{"compound": "YGaO3", "space_group": "P63/mmc", "method": "hybrid DFT (HSE06)", "calculated VBM–CBM gap [eV]": 4.38}
{"compound": "MgZr2Ti", "space_group": "P4/mmm", "method": "DFT (r2SCAN)", "electronic density of states at the Fermi level N(E_F) [per eV per atom]": 0.87}
{"compound": "Sr2NiO3Cl", "space_group": "P4/nmm", "method": "hybrid DFT (HSE06)", "largest absolute integrated magnetization in any Ni atomic sphere [Bohr magnetons]": 1.12, "largest absolute integrated magnetization in any O atomic sphere [Bohr magnetons]": 0.12}
{"compound": "RhAl2", "space_group": "I4/mmm", "method": "DFT (r2SCAN)", "cell volume per atom [Å³/atom]": 14.0}
{"compound": "Zr2Ir3In2", "space_group": "R-3m", "method": "DFT (r2SCAN)", "shortest Zr–Ir bond length [Å]": 2.73, "shortest Ir–In bond length [Å]": 2.77}
{"compound": "PaZrBr5", "space_group": "P21/m", "method": "r2SCAN+rVV10", "electron occupation of the 4p subshell per bromine atom": 5.2, "band center ε_4p − E_F of occupied Br states [eV]": -4.99}
{"compound": "CrFeZn2", "space_group": "P4mm", "method": "DFT (r2SCAN)", "saturation magnetization [T]": 0.59, "spin polarization at the Fermi level [%]": -33}
{"compound": "SrPd4SnAs2", "space_group": "P4/mmm", "method": "DFT (r2SCAN)", "volume-normalized absorption cross section of a small nanosphere in water (400–700 nm) [μm²/μm³]": 25, "volume-normalized absorption cross section of a small nanosphere in water (700–1350 nm) [μm²/μm³]": 6.9}
{"compound": "reidite (ZrSiO4)", "method": "DFT (r2SCAN)", "in-plane (ab) hole effective mass [m_e]": 1.6, "m_h* (∥ c) [m_e]": 7.8}
{"compound": "HgZr2I4", "space_group": "C2/m", "method": "hybrid DFT (HSE06)", "calculated VBM–CBM gap [eV]": 0.71}
{"compound": "HfZrIn2", "space_group": "Cmmm", "method": "DFT (r2SCAN)", "Bader partial charge averaged over Hf sites [e]": 0.79, "Bader partial charge averaged over Zr sites [e]": 0.88, "Bader partial charge averaged over In sites [e]": -0.83}
{"compound": "Fr2KPdF6", "space_group": "I4/mmm", "method": "hybrid DFT (HSE06)", "largest absolute integrated magnetization in any Pd atomic sphere [Bohr magnetons]": 0.62, "largest absolute integrated magnetization in any F atomic sphere [Bohr magnetons]": 0.12}
{"compound": "K3Mn2SnCl9", "space_group": "P-3m1", "method": "r2SCAN+U+rVV10", "average Bader volume of K [Å³]": 24.1, "average Bader volume of Mn [Å³]": 10.9, "average Bader volume of Sn [Å³]": 20.7, "average Bader volume of Cl [Å³]": 32.8}
{"compound": "Zr2BSe", "space_group": "R-3m", "method": "DFT (r2SCAN)", "remark": "metallic, and in good metals electrons carry most of the heat", "bulk-to-shear modulus ratio": 1.42, "longitudinal wave velocity [km/s]": 6.37, "v_t [km/s]": 3.84, "average elastic wave velocity v_m [km/s]": 4.24, "θ_D [K]": 485, "minimum lattice thermal conductivity [W m⁻¹ K⁻¹]": 1.2}
{"compound": "Ni2Ge3", "space_group": "Pnma", "method": "DFT (r2SCAN)", "unscreened plasma energy of the conduction electrons [eV]": 3.92, "unscreened plasma energy (minimum over polarisation directions) [eV]": 1.94, "first (lowest) plasmon energy [eV]": 18.53, "solar energy absorption of an opaque layer [%]": 40, "visible light transmittance of a 10 nm film [%]": 17, "spectral width of the hyperbolic regime [eV]": 0.04}
{"compound": "Ti3FeC", "space_group": "Cmcm", "method": "DFT (r2SCAN)", "average Bader volume of Ti [Å³]": 10.9, "average Bader volume of Fe [Å³]": 21.4, "average Bader volume of C [Å³]": 13.2}
{"compound": "GeTeSe", "space_group": "C2/m", "method": "r2SCAN+rVV10", "band center ε_5p − E_F of occupied Te states [eV]": -3.20, "electron occupation of the 4p subshell per selenium atom": 4.4, "band center ε_4p − E_F of occupied Se states [eV]": -3.53}
{"compound": "Ti3Co2In", "space_group": "P4/mmm", "method": "DFT (r2SCAN)", "Bader partial charge averaged over Ti sites [e]": 1.17, "Bader partial charge averaged over Co sites [e]": -1.35, "Bader partial charge averaged over In sites [e]": -0.81}
{"compound": "Sr2Pd6P3", "space_group": "P-62m", "method": "DFT (r2SCAN)", "electronic density of states at the Fermi level N(E_F) [per eV per atom]": 0.23}
{"compound": "KZnBe2F8", "space_group": "R-3", "method": "DFT (r2SCAN)", "Zn atomic magnetic moment μ(Zn) [Bohr magnetons]": 0.20}
{"compound": "Ca2YCu4Ge4", "space_group": "Immm", "method": "DFT (r2SCAN)", "electron occupation of the 4p subshell per germanium atom": 3.6, "band center ε_4p − E_F of occupied Ge states [eV]": -2.45}
{"compound": "Ag6InGa12", "space_group": "R-3m", "method": "DFT (r2SCAN)", "real dielectric function ε_1(633 nm)": -31, "ε_2 at 633 nm": 26}
{"compound": "NaYTiO4", "space_group": "Pbcm", "method": "DFT (r2SCAN)", "electron effective mass m* [m_e]": 0.94}
{"compound": "BaMg2AgSi", "space_group": "I4mm", "method": "DFT (r2SCAN)", "compression modulus [GPa]": 46}
{"compound": "Y2Pd4ZnGa3", "space_group": "P-4m2", "method": "DFT (r2SCAN)", "ρλ along the worst axis [×10⁻¹⁶ Ω m²]": 22.0}
{"compound": "Rb2CeAg2Se4", "space_group": "C2/m", "method": "r2SCAN+rVV10", "formation energy per atom [eV/atom]": -1.25}
{"compound": "C10H6N12O8", "space_group": "P21/c", "method": "r2SCAN+rVV10", "average Bader volume of C [Å³]": 7.3, "average Bader volume of H [Å³]": 5.6, "average Bader volume of O [Å³]": 14.3, "average Bader volume of N [Å³]": 12.7}
{"compound": "Mg2ZrTa3N6", "space_group": "C2/m", "method": "DFT (r2SCAN)", "average Bader volume of Mg [Å³]": 4.5, "average Bader volume of Zr [Å³]": 10.8, "average Bader volume of Ta [Å³]": 10.9, "average Bader volume of N [Å³]": 12.5}
{"compound": "KWO(P2O7)", "space_group": "P21/c", "method": "r2SCAN+U", "mean W spin magnetic moment including the spin polarization it induces [Bohr magnetons]": 1}
{"compound": "CsCoCl3·2H2O", "space_group": "Pcca", "method": "r2SCAN+U", "electron occupation of the 5p subshell per cesium atom": 6.0, "barycentre of the filled part of the Cs 5p band referenced to the valence band edge E_v [eV]": -6.35, "electron occupation of the 3d subshell per cobalt atom": 7.2, "barycentre of the filled part of the Co 3d band referenced to the valence band edge E_v [eV]": -2.42, "electron occupation of the 2p subshell per oxygen atom": 5.0, "barycentre of the filled part of the O 2p band referenced to the valence band edge E_v [eV]": -4.64}
{"compound": "NaMnPO4", "space_group": "Cmcm", "method": "r2SCAN+U", "electron effective mass along b [m_e]": 0.48, "m_e* along c [m_e]": 0.48, "electron m* (∥ a) [m_e]": 0.49}
{"compound": "Ca2GeB2O7", "space_group": "P-421m", "method": "DFT (r2SCAN)", "band gap E_g neglecting spin-orbit coupling (r2SCAN) [eV]": 5.28}